DFT results

Within rev-vdW-DF2, RuO4 adsorbed on Ru(0001) precovered with 7.9 CO per nm² (1.02 nm² cell) (remark: a bond is so stretched that an adsorbate may be little more than its pieces; an adsorbed state may be short-lived; it may split as it lands; a ligand has nearly left the adsorbed molecule) is found to have a net atoms-in-molecules (AIM) charge of the adsorbate of -1.98 e, a work function change upon adsorption, ΔΦ of 0.26 eV and an ω_max of the adsorbate (harmonic) of 707 1/cm.
Within HSE06 hybrid DFT, Mg-Hf co-doped wurtzite Al0.75Sc0.25N with 4.17% Mg and 4.17% Hf on the cation sites (no applied stress, one SQS realization with cell contents Al32Sc12Hf2Mg2N48) is found to have a stiffened longitudinal acoustic velocity along c of 8.58 km s⁻¹.
Within rev-vdW-DF2//r²SCAN+rVV10, the reaction Cl* + H* → HCl(g) (recombinative desorption) at neighbouring atoms of two dimers in one row (Si-Cl and Si-H) on H-terminated Si(001)-(2×1) apart from the reaction site, with one P atom in the nearest equivalent top-layer site not bonded to the reaction site (bare P (no H), cell area 2.36 nm²) (remark: not checked against measurements) is found to have a reaction energy to the separated products of 3.08 eV, an E_rxn, adsorbed final state, no desorption of 2.88 eV and a desorption energy E_des (gaseous product) of 0.20 eV.
An ordered monolayer of the sulfonic acid C18H38O3S (R-SO3H → RSO3* + ½ H2, R = octadecyl) on bare Co(0001) (3.81 molecules per nm², 1 per cell) was studied in rev-vdW-DF2 (remark: not checked against measurements), where its per-molecule reaction energy ΔEr (from the uncoated surface and gaseous reactant, ΔEr < 0 favorable) equals -2.61 eV, its monolayer formation energy per unit area from the uncoated surface and the gas (negative if favourable) equals -9.9 eV/nm² and its work function of the unfunctionalized surface equals 5.22 eV.
Cl on N's site in GaAl7N8 (Cm) (an ordered alloy, on the 4b site with 3 Al + 1 Ga neighbours at a mean 1.90 Å) was studied in HSE06 hybrid DFT (remark: the host's gap may be too narrow), where its charge-state transition level (2+/+) referenced to the VBM equals 4.31 eV, its charge-state transition level (2+/+) under the CBM equals 0.92 eV, its charge-state transition level (+/0) referenced to the VBM equals 4.57 eV and its charge-state transition level (+/0) under the CBM equals 0.66 eV.
the gas-phase electron–CFBrI collision process yielding the CFI⁺ fragment ion, a neutral Br atom and 2 free electrons was studied in B2GP-PLYP-D3(BJ)//ωB97X-D3(BJ) (remark: not checked against measurements), where its reaction threshold energy from thermochemistry at 0 K equals 11.29 eV.
A Ga atom (neighbours O at 1.82, 1.83 and 1.87 Å; H at 1.64 Å; nearest metal Ga at 3.11 Å; 1.64 Å from the defect) at an O vacancy holding two H (charge 0; as two H on metals; the missing O was bonded to 3 In and 1 Ga; nearest metals Ga at 1.9 Å, In at 2.3 Å, In at 2.4 Å, In at 2.8 Å and In at 3.6 Å) in amorphous InGaZnO4 of low density (5.53 g/cm³) was studied in LAK ΔSCF on r²SCAN geometries (remark: not checked against measurements; a learned potential made the glass; includes a lasting rearrangement of the glass), where its ΔBE(Ga 2p) relative to the Ga mean in the defect-free film equals -0.12 eV.
the gas-phase dissociation PMe2(SMe)⁻ → PMe2⁻ + SMe was studied in ωB97M-V//ωB97X-D3(BJ) (remark: not checked against measurements; the ion is at best metastable), where its energy of dissociation at 0 K equals 1.74 eV.
Ga-doped rutile TiO2 with 2 Ga replacing Ti and 2 interstitial H per 8 formula units (most stable of the configurations tested, unstressed P1 structure, axes as in ideal rutile with a ≤ b) was studied in DFT-LDA (remark: not checked against measurements; undoped rutile TiO2 comes out much too soft; includes local shifts around the defects), where its mean polar off-centring of titanium along the a axis equals 0.030 Å, its mean polar displacement Δ_Ti along b equals 0.028 Å, its site-averaged Ti polar displacement δc equals 0.032 Å and its point-charge polarization with formal ionic charges equals 5.5 μC/cm2.
An O atom (bonded to 4 In; 3.25 Å from the defect) at an O vacancy holding two H (charge +2; as one H on metal and a hydroxyl; the missing O was bonded to 4 In; nearest metals In at 2.0 Å, In at 2.1 Å, In at 2.7 Å, In at 2.8 Å and In at 3.8 Å) in In2O3 with an amorphous structure was studied in LAK on r²SCAN geometries (remark: such values missed their lab check; a learned potential made the glass), where its ¹⁷O QCC (C_Q) equals 2.16 MHz.
Within r²SCAN+rVV10, an unsupported (101) slab of rutile SnO2 (space group P42/mnm) containing 10 cation layers (zero adsorbate coverage) (remark: not checked against measurements) is found to have a mean cation–anion bond length in cation layer 1 (numbered from the surface, average of the two faces) of 2.041 Å, a mean cation–anion bond length in cation layer 2 (numbered from the surface, average of the two faces) of 2.061 Å, a mean cation–anion bond length in cation layer 3 (numbered from the surface, average of the two faces) of 2.062 Å, a mean cation–anion bond length in cation layer 4 (numbered from the surface, average of the two faces) of 2.061 Å and a mean cation–anion bond length in cation layer 5 (numbered from the surface, average of the two faces) of 2.061 Å.
A nitrogen substitutional on oxygen (NO) in baddeleyite-type HfO2 (3-fold Hf-coordinated O site, mean distance 2.08 Å, total magnetic moment 0 μB for q = +1 and 1 μB for q = 0) was studied in DD-r²SCAN (remark: one charge is never the lowest (negative U); a lower electronic state was found; the host also self-traps holes; such values missed their lab check), where its E_abs for hole photoemission to the valence band from q = +1 (vertical) equals 6.27 eV.